Calculations on AgCuZn [P3m1] with DFT-PBEsol (remark: doubtful) yield an electronic MFP λ_e (T = 300 K) of 19.58 nm.
Calculations on defect chalcopyrite cobalt thiogallate with DFT-PBEsol yield a formation energy from the elements of -0.54 eV per atom.